First-principles data

r2SCAN+rVV10 predicts that Pb2V2Te5 [P-3m1] (remark: doubtful: it includes the strain energy of another functional's geometry) has a ΔEf of -0.38 eV atom⁻¹. DFT-PBE predicts that PdSi₂Ti [#47] (remark: doubtful: it includes the strain energy of another functional's geometry) has a ΔEf of -0.51 eV atom⁻¹. DFT-PBEsol predicts that B₄Li₈MgO₁₂Sr [#10] (remark: doubtful: it includes the strain energy of another functional's geometry) has a ΔEf of -2.40 eV atom⁻¹. DFT-PBEsol gives Ti2NbCo8Cu [Pmm2] a ΔEf of -0.21 eV atom⁻¹. PBE+D3(BJ) predicts that S₄TaW [#187] has a ΔEf of -1.04 eV atom⁻¹. Experiment gives NiTi (Pm-3m) a formation enthalpy of -15.9 kcal/mol (CsCl type, 298 K). DFT (r2SCAN) predicts that B2 NiTi [#221] has a ΔEf of -0.34 eV atom⁻¹. PET-OMat-S (machine-learned potential) predicts that Cd₂MgS₅Zn₂ [#160] has a ΔEf of -0.85 eV atom⁻¹. PET-OMat-S (machine-learned potential) gives CoNiPtW [#47] a ΔEf of -0.04 eV atom⁻¹. rev-vdW-DF2 predicts that MgPbS₂ [#187] has a ΔEf of -0.82 eV atom⁻¹. DFT (r2SCAN) gives ZrHfO4 [Pmmn] a ΔEf of -3.83 eV atom⁻¹. DFT-PBEsol predicts that CoNiRu₂Si₈ [#99] (remark: doubtful: it includes the strain energy of another functional's geometry) has a ΔEf of -0.40 eV atom⁻¹. DFT-PBEsol gives O₄SiV [#109] a ΔEf of -2.59 eV atom⁻¹. DFT-PBE predicts that Al₂GaIn₂P₅ [#5] has a ΔEf of -0.43 eV atom⁻¹. DFT-PBE predicts that GaInN₂ [#59] (remark: doubtful: it includes the strain energy of another functional's geometry) has a ΔEf of 0.09 eV atom⁻¹. DFT-PBE gives AgFeOS [#160] a ΔEf of -0.36 eV atom⁻¹. DFT-PBE predicts that Hf₃N₅Zr₂ [#166] has a ΔEf of -1.76 eV atom⁻¹. DFT-PBE gives an ultrathin sheet of CoFeSeTe (remark: doubtful) a ΔEf of -0.18 eV atom⁻¹. SevenNet-l3i5 (machine-learned potential) predicts that AuNi₂Sn [#187] has a ΔEf of 0.00 eV atom⁻¹. optB88-vdW gives Al₂CuRh [#225] a ΔEf of -0.61 eV atom⁻¹. DFT-PBEsol gives zincblende cuprous fluoride a ΔEf of -0.70 eV atom⁻¹. revTPSS predicts that O₈Si₃Sn [#156] (remark: doubtful: it includes the strain energy of another functional's geometry) has a ΔEf of -2.34 eV atom⁻¹. PET-OMat-S (machine-learned potential) predicts that Al₃AsP₂ [#44] has a ΔEf of -0.58 eV atom⁻¹. DFT-PBEsol predicts that O₆Si₂Ti [#21] has a ΔEf of -2.91 eV atom⁻¹. DFT-PBEsol gives AgBeF₄Na [#173] a ΔEf of -2.34 eV atom⁻¹. DFT-PBEsol predicts that Pb2ZrSnO6 [Amm2] has a ΔEf of -2.04 eV atom⁻¹. DFT-PBE predicts that L10 CuNi (remark: doubtful: it includes the strain energy of another functional's geometry) has a ΔEf of 0.08 eV atom⁻¹. DFT-PBEsol predicts that CaO₆SrTiZr [#216] has a ΔEf of -3.27 eV atom⁻¹. r2SCAN+D3(BJ) predicts that AsB₆P₅ [#8] (remark: doubtful: it includes the strain energy of another functional's geometry) has a ΔEf of -0.43 eV atom⁻¹. rSCAN gives MoO₆W [#99] (remark: doubtful: it includes the strain energy of another functional's geometry) a ΔEf of -2.21 eV atom⁻¹. DFT-PBE gives N₅Nb₂Ta₂Ti [#139] (remark: doubtful: it includes the strain energy of another functional's geometry) a ΔEf of -1.32 eV atom⁻¹. DFT-PBEsol predicts that SSe₂Sn₂Te [#164] (remark: doubtful: it includes the strain energy of another functional's geometry) has a ΔEf of -0.13 eV atom⁻¹. DFT-PBEsol gives FePtNi6 [P4/mmm] a ΔEf of -0.06 eV atom⁻¹.